Cu3Au-type Pt3Zn by r²SCAN => electron-phonon coupling parameter λ_ep 0.55, percentage of the electron-phonon coupling constant λ from the three lowest branches 42 %, T_c 1.4 K, superconducting critical temperature T_c (anisotropic calculation) 1.8 K, McMillan T_c 1.5 K, superconducting transition temperature from the Allen–Dynes formula 1.6 K
cubic Mg3Ni2Al (Fd-3m, cubic) by r²SCAN => plasma frequency 4.5 eV, rms Fermi velocity √⟨v_F²⟩ 0.56 ×10⁶ m/s, logarithmic average phonon frequency ω_log 22 meV, ħω̄_2 26 meV, EPC constant λ × second moment of the phonon energy ⟨ω²⟩ 110 meV², energy below which phonons contribute 50% of the EPC constant λ 22 meV